At the rev-vdW-DF2 on r2SCAN+rVV10 geometries level, a lone tungsten (W) atom on free-standing monolayer hexagonal BN with a single B vacancy whose 3 surrounding atoms are O-substituted (remark: not checked against measurements; the top is a crossing of two electronic states; a trap on the path costs more to leave; assumes that the spin changes freely) shows a trans-sheet penetration energy barrier measured from the as-landed position of 1.74 eV. According to GGA-PBEsol, Pca2₁ Hf₀.₅Zr₀.₅O₂ with 6.25% Ce on the cation sites ((111) film at -1% biaxial strain, one quasi-random Hf15Zr15Ce2O64 cell, lowest unconstrained path found for polarization reversal in 32 formula units) (remark: not checked against measurements) has a ΔEsw (switching barrier) of 37.8 meV per formula unit.